Relaxed structures from a DFT study of the gas-phase ligand exchange WH2Cp2 + BCl3 → WHCp2Cl + BHCl2

They can include metastable forms and fragments. Learned potentials proposed many of the starting structures.

The products' complex (1 B, 10 C, 3 Cl, 12 H and 1 W atoms, singlet), relaxed in ωB97X-D3(BJ):
27
pbc="F F F"
W -0.232 0.362 0.244
C 0.525 0.599 2.407
H -0.134 0.516 3.267
C 0.765 1.792 1.638
H 0.387 2.786 1.862
C 1.702 1.431 0.615
H 2.15 2.118 -0.099
C 2.023 0.036 0.744
H 2.691 -0.549 0.116
C 1.318 -0.446 1.865
H 1.307 -1.486 2.184
C -0.99 2.009 -1.088
H -1.04 3.052 -0.784
C 0.117 1.343 -1.721
H 1.062 1.802 -1.998
C -0.258 -0.015 -2.008
H 0.33 -0.781 -2.509
C -1.616 -0.147 -1.599
H -2.184 -1.074 -1.642
C -2.065 1.067 -1.038
H -3.053 1.248 -0.621
H -1.56 0.697 1.228
H -0.591 -4.362 0.461
Cl 1.578 -3.189 -0.192
B -0.232 -3.439 -0.206
Cl -0.919 -3.458 -1.901
Cl -1.081 -1.911 0.774

The reactants' complex (1 B, 10 C, 3 Cl, 12 H and 1 W atoms, singlet), relaxed in ωB97X-D3(BJ):
27
pbc="F F F"
W -0.015 0.318 0.044
C 0.724 0.543 2.204
H 0.047 0.719 3.037
C 1.308 1.548 1.357
H 1.226 2.624 1.484
C 2.128 0.846 0.407
H 2.766 1.31 -0.341
C 2.033 -0.566 0.661
H 2.528 -1.368 0.117
C 1.192 -0.729 1.782
H 0.87 -1.683 2.195
C -0.543 1.884 -1.46
H -0.538 2.954 -1.267
C -1.682 1.012 -1.382
H -2.676 1.285 -1.033
C -1.298 -0.272 -1.843
H -1.935 -1.156 -1.835
C 0.072 -0.254 -2.188
H 0.642 -1.098 -2.572
C 0.54 1.09 -1.976
H 1.532 1.457 -2.226
H -1.077 -1.042 0.588
H -1.254 1.013 0.955
Cl -0.366 -3.403 -0.107
B -1.506 -2.279 0.76
Cl -3.191 -2.261 0.068
Cl -1.526 -2.494 2.568
